compound	symmetry	system	functional	remark	result
near-interface Si vacancy bearing 4 H atoms in the HfSiO₄/Si(001) stack	-	3.1 Å into the Si from interface 1, the upper (001) face of Si against HfSiO4	HSE06	one site in one model; includes a wider rearrangement of the stack; the defect moves or rebonds away from this site; not checked against measurements	energy released on binding 4 free H atoms at constant charge 0 10.52 eV; energy released on binding 4 free H atoms, EF = E_VBM of Si 10.52 eV; binding energy relative to 4 free H atoms (positive if bound), Fermi level at mid-gap of Si 10.52 eV; binding energy w.r.t. 4 gas-phase H atoms (positive when bound), Fermi level at the conduction band edge of Si 10.52 eV
additional Cl atom in a-Mo₂C	-	in one cell, at the most stable site, with nearby atoms Mo 2.35, Mo 2.40, Mo 2.42, Mo 2.47, Mo 2.52 Å away, without zero-point energy	PBEsol on rescaled r²SCAN geometries	not checked against measurements; a site's energy may be too low, if the glass itself settled; a most stable site has a host atom moved to another place, and a lower one may have been missed; a learned potential made the glass	lowest site solution energy per atom referenced to gaseous Cl₂ 0.15 eV
amorphous Ga-Zn-O with Ga:Zn = 1:5	-	Zn atom (bonded to 4 O; 4.00 Å from the defect) at interstitial H (charge -1; as a hydroxyl; nearest metals Zn at 2.2 Å, Zn at 2.3 Å, Zn at 2.3 Å, Zn at 2.4 Å and Zn at 2.5 Å)	LAK on r²SCAN geometries	such values missed their lab check; a learned potential made the glass; it may ionize in a larger cell; metals trap two of the electrons, and in HSE06 such forms are almost never as stable as charge +1	C_Q(⁶⁷Zn) -24.4 MHz
trimethylchlorosilane (TMCS) on a bare (110)-oriented IrO₂ substrate	-	coverage 0.83 per nm², intact	vdW-DF2	the same calculation in r2SCAN+rVV10 missed its lab check; the thin slab distorts; at best metastable, as a reacted form is lower in r2SCAN+rVV10	energy of adsorption, negative when adsorption is favorable -1.39 eV
fourth transition state in the aqueous cleavage of the Si-O bond of Si(NH2)2(OH)-OSiH3 (a cluster model of silicon oxynitride) by HF2⁻ with NH4⁺	-	3 further explicit waters, etchant at 1 mol/L, its parts already together, associative path; at this point: Si-O breaks	B3LYP-D4/C-PCM	-	interatomic distance r(Si-O) for the bond to the departing group 2.809 Å; imaginary frequency magnitude 82 cm⁻¹
reaction Ti(HN(CH3)2)(N(CH3)2)2Cp(NH)* → Ti(N(CH3)2)2Cp(NH)* + HN(CH3)2* on N/Ti-terminated TiN(100)	-	-	harmonic transition-state theory on r²SCAN+rVV10//rev-vdW-DF2	the same calculation in rev-vdW-DF2 missed its lab check on barriers; only an estimate, as no saddle converged	log10 k_fwd (s⁻¹) at 200 °C 11.3; log10 k_fwd (s⁻¹) at 300 °C 11.8; log10 k_fwd (s⁻¹) at 400 °C 12.2; log10 of the site-normalized backward rate constant in s⁻¹ at unit coverages, 300 °C 6.1
pre-reaction complex of the gas-phase oxidative addition Rh(Me-amd)(CO) + HI → RhH(Me-amd)I(CO)	-	singlet; Me-amd: N,N'-dimethylacetamidinate	ωB97X-D3(BJ)	-	I–H distance (bond broken in the reaction) 1.62 Å; Mayer bond order of the I–H bond broken in the reaction 0.95; r(Rh–I) for the bond made in the reaction 2.59 Å; Mayer bond order for the rhodium–iodine bond established in the course of the reaction 0.57; r(Rh–H) for the bond made in the reaction 3.30 Å; Mayer bond order for the rhodium–hydrogen bond established in the course of the reaction 0.00
Si-O scission of Si((CH₂)₃NH₂)(OH)₂-OSiH₃ by H₃PO₄, aqueous phase, low-k or silane-monolayer cluster model	-	3 further explicit waters, etchant at 1 mol/L, associative path	ωB97M-V/SMD//B3LYP-D4	this method missed its lab check	gas-phase electronic contribution to ΔG‡ at 25 °C 69.4 kJ/mol; continuum solvation component of the Gibbs free energy barrier at 25 °C -10.8 kJ/mol; ΔZPVE term in ΔG‡ (25 °C) -9.8 kJ/mol; ΔH_therm contribution to ΔG‡(25 °C) -2.3 kJ/mol; contribution of the entropy of activation to ΔG‡ at 25 °C (−TΔS‡) 7.9 kJ/mol
monoclinic InGaZnO₄ (IGZO)	P2/m	nearest-neighbor N(O)–N(O) pair, Ga and Zn ordered in rows, charge -1, spin 1/2, on the O site with 2 Ga and 2 Zn at a mean 2.03 Å and the O site with 2 Ga and 2 Zn at a mean 2.03 Å, about C1 symmetry, nucleus: In with 6 O at 2.15 to 2.22 Å, 3.23 Å from the atom with the most spin	PBEsol on HSE06 geometries	the isotropic part lacks core polarization	isotropic hyperfine coupling constant a_iso for ¹¹⁵In -22.8 MHz; axial hyperfine parameter b for indium-115 (with A∥ = a + 2b) -0.16 MHz
the gas-phase ligand exchange Mo(CH2CHCH2)Cp(CO)2 + SiH3N(CH3)2 → Mo(N(CH3)2)Cp(CO)2 + SiH3CH2CHCH2	-	-	ωB97M-V//ωB97X-D3(BJ)	not checked against measurements; a lower saddle may exist	H(TS) − H(separated reactants) at 298 K on the singlet (S = 0) surface 183.8 kJ/mol
a Si dangling bond (backed by three N) near the interface of Si3N4 on the polar faces of Al0.25Ga0.75N	-	1.0 Å into the amorphous Si3N4 from interface 2, the N face, (000-1), of Al0.25Ga0.75N against Si3N4, total charge 0, reaction: Si• + HCl → Si-Cl + H	HISS	one path at one site in one model; the dangling bond's spin starts on another atom; not checked against measurements	ΔE(∞), reactants and products each at infinite separation 0.59 eV
F-43m SiGe containing 7.3×10²⁰ cm⁻³ of Zn_Si defects (3.12% of Si sites)	-	ordered alloy, periodic array of neutral dopants, at the undoped r2SCAN lattice, no spin-orbit coupling	HSE06 on r²SCAN geometries	not checked against measurements	Fermi energy below the valence band edge for jellium doping of the pure host to the same hole density 0.454 eV
amorphous In-Zn-O with In:Zn = 1:2	-	Zn atom (bonded to 4 O; 3.74 Å from the defect) at an O vacancy (charge +2; the missing O was bonded to 2 In and 2 Zn; nearest metals Zn at 2.2 Å, In at 2.5 Å, In at 2.6 Å, Zn at 2.7 Å and Zn at 3.1 Å)	LAK on r²SCAN geometries	such values missed their lab check; a learned potential made the glass	C_Q(⁶⁷Zn) 17.3 MHz
initially clean hexagonal La₂O₃(0001) slab in which 5.8 O nm⁻² have each been replaced by 2 Br	-	1.20 nm² cell	r²SCAN+rVV10	a rebuilt layer, which a real surface needn't reach; from a provisional projection	bond-averaged ICOHP before surface treatment for the retained back bonds to oxygen of a raised surface lanthanum atom binding 4 added Br -3.06 eV; mean ICOHP after surface treatment for the intact lanthanum–oxygen back bonds of a lifted surface La attached to 4 added Br -4.71 eV
amorphous In-Ga-O with In:Ga = 1:5	-	Ga atom (with a share of the trapped electrons; neighbours O at 1.89, 1.92 and 1.92 Å; H at 2.13 Å; nearest metal Ga at 2.39 Å; 1.44 Å from the defect) at an O vacancy holding one H (charge -1; as H on metal; the missing O was bonded to 1 In and 2 Ga; nearest metals Ga at 1.4 Å, Ga at 1.6 Å, In at 2.4 Å, Ga at 2.9 Å and Ga at 3.4 Å)	HSE06 ΔSCF on r²SCAN geometries	not checked against measurements; a learned potential made the glass; metals trap two of the electrons, and in HSE06 such forms are almost never as stable as charge +1; without the cell's charged background, about 0.2 eV higher per unit of positive charge	Ga 2p core-level binding energy shift relative to the Ga average in the defect-free film -0.66 eV
5-atom Fe cluster on the bare RuO₂(110) surface	-	-	PBEsol	the slab's magnetism may be an artefact; the same calculation in r2SCAN+rVV10 missed its lab check; reactions weren't searched for, so a lower one may exist	energy of the configuration with broken surface bonds relative to the lowest-energy intact one -0.20 eV
amorphous Al₂O₃ with a surface OH density of 7.2 nm⁻²	-	O atom (bonded to P, and to Al of the surface) of intact adsorbed BuPO3H2, coverage 0.45 per nm²	r²SCAN ΔSCF on r²SCAN+rVV10 geometries	its lab check passed, but had no case like this; one small patch, and a learned potential made the glass; the surface is metastable, as it has a lower form	O 1s binding energy (referenced to the vacuum level of the adsorbate-free surface, calibrated to one measured line) 537.33 eV; O 1s chemical shift referenced to the substrate's own O 1s line 1.30 eV; initial-state term of ΔEB(O 1s) relative to the substrate line 0.79 eV; O 1s final-state shift vs. the substrate line 0.51 eV
(110) MgF₂ surface	-	ligand transfer F* + SiHCl(CH3)2 → H* + SiFCl(CH3)2, which hands H to a top Mg atom (originally bonded to 5 F), 1.58 nm² cell	transition-state theory on ωB97M-V//r²SCAN+rVV10	r2SCAN+rVV10 missed its lab check on barriers; a lower path may exist; the barrier may be largely the molecule's release from another site; the products lie above the transition state	log10 of the rate of passing over the activation barrier in s⁻¹ per available site, gas reactant at 1 Torr, 150 °C -7.0; log10 of the rate of passing over the activation barrier in s⁻¹ per available site, gas reactant at 1 Torr, 250 °C -5.6; log10 of the rate of passing over the activation barrier in s⁻¹ per available site, gas reactant at 1 Torr, 350 °C -4.6; log10 k (k in s⁻¹) at 150 °C, starting from the adsorbed state -6.0; log10 k (k in s⁻¹) at 250 °C, starting from the adsorbed state -2.6; log10 k (k in s⁻¹) at 350 °C, starting from the adsorbed state -0.3
aqueous cleavage of the Si-Ge bond of Si(OH)2-Ge on an edge of a ten-atom cage cut from silicon and capped with H, as on a (100) face, with Si elsewhere (a cluster model of SiGe) by OH⁻	-	3 further explicit waters, etchant at 1 mol/L, associative path	PBE0-D3(BJ)/SMD//B3LYP-D4	this method missed its lab check; ωB97M-V's barriers for Ge and SiGe are far above those from measured etch rates	activation free energy at 25 °C (largest rise from the reactants or any earlier minimum) 66.6 kJ/mol; lg(k/s⁻¹) per bond from Eyring theory at 25 °C and c(etchant) = 1 mol/L 1.1
amorphous SiO₂ surface with 4.1 OH groups per nm²	-	band of the C-C stretch of CH3 bonded to C (mixed with the N-C stretch of CH2 bonded to C and N; the lower in wavenumber of 2 such; one mode per cell) at the reacting site after the step O-H* + (O)2Hf(NEtMe)2* → (O)3Hf(NEtMe)* + HNEtMe (earlier: Hf(NEtMe)4 binds at O-H and loses NEtMe as HNEtMe, then the grafted group loses NEtMe as HNEtMe to another O-H), 1.5 nm² cell	PBEsol	not checked against measurements; one small patch, and a learned potential made the glass; the product may have lower forms	IIR per cell (E ⊥ surface) 34 km/mol
polar orthorhombic (Pca21) Hf₀.₅Zr₀.₅O₂ with Sc on 9.38% of the cation sites and V on 9.38% of the cation sites	-	stress-free, one quasi-random Hf13Zr13Sc3V3O64 cell, single domain, axis 1 the long one and 3 along the polarization as counted from fluorite	PBEsol	not checked against measurements	piezoelectric tensor element e31 -1.50 C m⁻²; piezoelectric tensor element e32 -1.01 C m⁻²; piezoelectric tensor element e15 -0.86 C m⁻²; piezoelectric tensor element e24 0.35 C m⁻²
hydrogen-passivated Si(111) surface with one H per outermost Si atom	-	F atom (bonded to Ta; F-Ta 1.84 Å) of intact adsorbed TaF5, coverage 0.87 per nm²	r²SCAN+rVV10	-	vertical position with respect to the top non-H surface atom prior to adsorption 5.3 Å
Ga-substituted polar orthorhombic Hf₀.₅Zr₀.₅O₂ with Ga on 12.5% of cation sites and 3.12% of the O sites vacant to compensate it	-	(001) film at -2% biaxial strain, one quasi-random Hf14Zr14Ga4O62 cell, uniform polarization reversal with oxygen crossing the cation planes, through Pbcm	r²SCAN+rVV10	includes an atom's hop to another site	average anion displacement relative to the cations 0.793 Å; Z* of an anion averaged over its travel -1.98 e
gaseous c-C4F8O	-	name: octafluorotetrahydrofuran	G0W0@ωB97X-D3(BJ)//ωB97X-D3(BJ)	not checked against measurements	binding energy of occupied level 10, counted from the highest, with levels of like energy grouped 20.1 eV; binding energy of occupied level 11, counted from the highest, with levels of like energy grouped 20.7 eV; binding energy of occupied level 12, counted from the highest, with levels of like energy grouped 21.3 eV; binding energy of occupied level 13, counted from the highest, with levels of like energy grouped 21.8 eV; binding energy of occupied level 14, counted from the highest, with levels of like energy grouped 23.5 eV; binding energy of occupied level 15, counted from the highest, with levels of like energy grouped 26.1 eV
CH₃O adsorbed on Ru(10-15) precovered with 2.4 Me-amd per nm²	-	1.69 nm² cell, Me-amd: N,N'-dimethylacetamidinate	optB88-vdW//rev-vdW-DF2	the same calculation in rev-vdW-DF2 missed its lab check on clean surfaces	E_form (ref. CH₄(g), H₂O(g), H₂(g)) 0.54 eV
clean monoclinic ZrO₂(-111) slab	-	C atom (bonded to H and 2 C; one of 4 alike) of intact adsorbed benzotriazole, coverage 0.75 per nm²	PBEsol ΔSCF on r²SCAN+rVV10 geometries	its lab check passed, but had no case like this	C 1s binding energy (referenced to the vacuum level of the adsorbate-free surface, calibrated to one measured line) 290.83 eV
bare Ni(111)	-	ordered monolayer of the carboxylic acid C3H6O2 (R-COOH → RCOO* + ½ H2, R = ethyl), 3.85 molecules per nm², 1 per cell	BEEF-vdW on rev-vdW-DF2 geometries	not checked against measurements	reaction energy per molecule relative to the uncoated surface and gas-phase molecules (negative = favorable) -0.67 eV; work function of the bare surface 5.28 eV
inward migration of F at the NiSi₂(111) surface with Si termination	-	the most weakly bound atom of an adsorbed layer of 9.8 F atoms/nm² (5 per cell), with the others left on the surface, from its most stable site up to 2.58 Å deep to that 2.58 to 5.16 Å deep	r²SCAN+rVV10 on rescaled rev-vdW-DF2 geometries	not checked against measurements; a whole plane shifted sideways, so it may depend on the slab's size; not the effective barrier, as the route passes a lower minimum that would trap the atom	transition-state energy relative to the initial state, excluding zero-point energy 1.97 eV
trigonal Ni₂Al₃	P-3m1	Os diffusing by the vacancy mechanism, on Ni's site, paired with a vacancy of Ni, rich limits set by the pure elements or spontaneous vacancies, ignoring other compounds	r2SCAN	this method missed its lab check; diffusion in real samples may be far faster	Q with thermal equilibrium vacancies (Ni-rich limit) 4.88 eV; Q with thermal equilibrium vacancies (Al-rich limit) 3.29 eV
bulk Y2O3	Ia-3	etch reaction 1/2 Y2O3(s) + 3 HCl(g) + 2 PMe3(g) → YCl3(PMe3)2(g) + 1.5 H2O(g)	ωB97M-V//r²SCAN+rVV10	only r2SCAN+rVV10 has a lab check's verdict	overall reaction energy per removed atom -1.23 eV
reaction Co(iPr-amd)2* → Co(CH3CH(CH3)NC(CH2)NCH(CH3)CH3)(iPr-amd)* + H* on Si-terminated CoSi2(111) precovered with 16.1 Si per nm²	-	1.49 nm² cell, iPr-amd: N,N'-diisopropylacetamidinate	harmonic transition-state theory on rev-vdW-DF2	this method missed its lab check on clean surfaces' barriers; may be too fast, as any rise to the separated fragments isn't counted	log10 k_fwd (s⁻¹) at 200 °C 2.6; log10 k_fwd (s⁻¹) at 300 °C 4.5; log10 k_fwd (s⁻¹) at 400 °C 5.8; log10 of the probability of reaction per surface impingement from the gas at 300 °C -2.6
hydroxylated wurtzite ZnO(0001), with 5.6 bridging OH per nm²	-	those unreacted O-H bonds that were held in place (4 per cell) around the step O-H* + SiMe3(NMe2) → O-SiMe3* + HNMe2, 1.1 nm² cell	finite-field PBEsol	not checked against measurements; the slab has an unscreened polarization field; the product may have lower forms; each bond is taken as a local mode	total infrared stretching intensity after the reaction step, polarised perpendicular to the surface 8 km/mol